compound & space group & system & method & work function [eV] \\
\hline
Os$_{2}$VSc & Fm-3m & (110) face & r2SCAN meta-GGA & 4.4 \\
FeThGe$_{2}$ & P2$_{1}$/m & (010) face & r2SCAN meta-GGA & 3.9 \\
OsRu$_{2}$Zr$_{3}$B$_{3}$ & Pmma & (100) face & r2SCAN meta-GGA & 3.5 \\
Cs$_{3}$C$_{14}$ & P-3m1 & (0001) face, another cut & r²SCAN+rVV10 & 2.2 \\
η-diiron carbide & - & (111) face & r2SCAN meta-GGA & 4.9 \\
Pd$_{2}$LaSb$_{2}$ & P4/nmm & (102) face & r2SCAN meta-GGA & 4.0 \\
Zn$_{2}$Ag$_{13}$ & P-1 & (010) face & r2SCAN meta-GGA & 4.2 \\
LaCuO3 & Im-3 & (201) surface & r2SCAN meta-GGA & 5.4 \\